DFT results

Crystal, Symmetry, System, Method, Formation energy [eV atom⁻¹]
rhombohedral SrCaNCl, R3m, -, r²SCAN+rVV10, -1.8
LaYBr6, P-6, -, DFT (PBEsol), -2.1
Li2CuHgSb2, P3m1, 3 + 3 superlattice, DFT (PBEsol), -0.3
rhombohedral ordered KCl0.5I0.5, R-3m, -, MACE-MPA-0 (machine-learned potential), -1.8
trigonal Hf2Mo2CN3, P3m1, -, MACE-MPA-0 (machine-learned potential), -0.7
Ce2TeI2, -, two-dimensional structure, PBE+D3(BJ), -1.4
cubic LiAg2Ge, Fm-3m, -, PET-OMat-S (machine-learned potential), -0.2
tetragonal Fe2CoRhN, P4/mmm, (1+1) SL, DFT (PBE), 0.0
monoclinic ordered Pb2CSi0.5Ge0.5, Pm, (1+1) SL, DFT (PBEsol), 1.0
tetragonal AgPtCuAl, P4/mmm, (2+2) SL, DFT-LDA, -0.4
tetragonal ordered AlSb0.5As0.5, P-4m2, (1+1) SL, DFT (PBEsol), -0.2
tetragonal ordered Mg0.5Cd0.5S, I-42d, -, PET-OMAD-S (machine-learned potential), -1.0